Ba2PbAs2O8 [No. 1] by SevenNet-0 (machine-learned potential) -> transverse elastic wave velocity in the polycrystal 1.818 km/s, Θ_D (elastic) 234.7 K
Hf3Ti3Cr2N8 [No. 71] by PET-OMat-S (machine-learned potential) -> transverse elastic wave velocity in the polycrystal 3.763 km/s, Θ_D (elastic) 572.7 K
YInAl6O12 [No. 1] by MACE-MPA-0 (machine-learned potential) -> transverse elastic wave velocity in the polycrystal 4.080 km/s, Θ_D (elastic) 608.6 K
Y4HfTi2SnO14 [C2/m] by MACE-MPA-0 (machine-learned potential) -> transverse elastic wave velocity in the polycrystal 4.115 km/s, Θ_D (elastic) 586.5 K
Mg2SiGeP4 [I-4] by PET-OMat-S (machine-learned potential) -> transverse elastic wave velocity in the polycrystal 3.549 km/s, Θ_D (elastic) 421.3 K
CuZnCdScS4 [No. 82] by PET-OMat-S+D3(BJ) (machine-learned potential) -> transverse elastic wave velocity in the polycrystal 2.003 km/s, Θ_D (elastic) 243.6 K
Al3GaSb4 [No. 215] by PBEsol -> transverse elastic wave velocity in the polycrystal 2.540 km/s, Θ_D (elastic) 273.4 K
Si4SnGe3 [No. 215] by PBE -> transverse elastic wave velocity in the polycrystal 3.518 km/s, Θ_D (elastic) 404.8 K
Sr2ScVO6 [No. 87] by PBEsol (remark: doubtful) -> transverse elastic wave velocity in the polycrystal 3.714 km/s, Θ_D (elastic) 539.5 K
Sc4AlRu3 [No. 229] by r2SCAN -> transverse elastic wave velocity in the polycrystal 3.127 km/s, Θ_D (elastic) 404.9 K
Hf2SiGeO8 [No. 71] by PBE -> transverse elastic wave velocity in the polycrystal 3.880 km/s, Θ_D (elastic) 582.5 K
AlIn3O6 [No. 8] by SevenNet-l3i5 (machine-learned potential) -> transverse elastic wave velocity in the polycrystal 2.200 km/s, Θ_D (elastic) 316.4 K
SiC7 [No. 215] by MACE-MPA-0 (machine-learned potential) -> transverse elastic wave velocity in the polycrystal 7.802 km/s, Θ_D (elastic) 1350 K
YAlSc4N6 [No. 8] by PET-OMat-S (machine-learned potential) -> transverse elastic wave velocity in the polycrystal 5.215 km/s, Θ_D (elastic) 759.5 K
Ag3Pd [No. 221] by PBEsol -> transverse elastic wave velocity in the polycrystal 1.916 km/s, Θ_D (elastic) 254.8 K
Hf4C3N [Pm-3m] by LDA -> transverse elastic wave velocity in the polycrystal 3.966 km/s, Θ_D (elastic) 572.8 K
Y4SeSTe4 [No. 44] by PET-OMat-S (machine-learned potential) -> transverse elastic wave velocity in the polycrystal 1.813 km/s, Θ_D (elastic) 185.2 K
Cu4IBr3 [No. 215] by PET-MAD-S 1.6 (machine-learned potential) -> transverse elastic wave velocity in the polycrystal 1.478 km/s, Θ_D (elastic) 173.2 K
HfTiSn2S8 [No. 12] by MACE-MPA-0 (machine-learned potential) -> transverse elastic wave velocity in the polycrystal 2.365 km/s, Θ_D (elastic) 275.9 K
Sr2HfNbO6 [P21/c] by SevenNet-0 (machine-learned potential) -> transverse elastic wave velocity in the polycrystal 2.955 km/s, Θ_D (elastic) 412.1 K
hafnium germanate [No. 14] by PBEsol -> transverse elastic wave velocity in the polycrystal 3.738 km/s, Θ_D (elastic) 560.7 K
Zn2CdHgSe4 [No. 111] by PBE -> transverse elastic wave velocity in the polycrystal 1.829 km/s, Θ_D (elastic) 204.0 K
Zr4Ni3PdSn4 [No. 215] by PET-OMat-S (machine-learned potential) -> transverse elastic wave velocity in the polycrystal 2.904 km/s, Θ_D (elastic) 354.9 K
Ba2Sr2Hf3ZrO12 [P-1] by MACE-MPA-0+D3(BJ) (machine-learned potential) -> transverse elastic wave velocity in the polycrystal 3.478 km/s, Θ_D (elastic) 474.2 K
AlInGa2S6 [No. 146] by PET-OMAD-S (machine-learned potential) -> transverse elastic wave velocity in the polycrystal 2.762 km/s, Θ_D (elastic) 347.5 K
Na10In2Se3S5 [No. 1] by MACE-MPA-0 (machine-learned potential) -> transverse elastic wave velocity in the polycrystal 1.900 km/s, Θ_D (elastic) 215.2 K
Si4GeC3 [No. 215] by PBEsol -> transverse elastic wave velocity in the polycrystal 5.444 km/s, Θ_D (elastic) 767.7 K
VW2Si4Ge2 [No. 8] by MACE-MPA-0 (machine-learned potential) -> transverse elastic wave velocity in the polycrystal 4.130 km/s, Θ_D (elastic) 565.8 K
Li4Ag4SO3 [No. 44] by SevenNet-0 (machine-learned potential) -> transverse elastic wave velocity in the polycrystal 1.502 km/s, Θ_D (elastic) 200.2 K
TaNbMo2As8 [No. 1] by PET-OMAD-S (machine-learned potential) -> transverse elastic wave velocity in the polycrystal 3.041 km/s, Θ_D (elastic) 390.1 K
SnSi3SSe7 [No. 1] by PET-MAD-S 1.6 (machine-learned potential) -> transverse elastic wave velocity in the polycrystal 1.941 km/s, Θ_D (elastic) 213.1 K
HfZr3N4 [No. 221] by PET-OMat-S (machine-learned potential) -> transverse elastic wave velocity in the polycrystal 3.864 km/s, Θ_D (elastic) 559.2 K